DFT results

According to DFT-r2SCAN, Li6NiZn2Si3 [I-4m2] has a formation energy per atom of -0.3 eV/atom.